At the r²SCAN level, La2Ti3O9 [I23] shows an average net Bader charge per La atom of 2.22 e, an average net Bader charge per Ti atom of 2.32 e and an average net Bader charge per O atom of -1.27 e.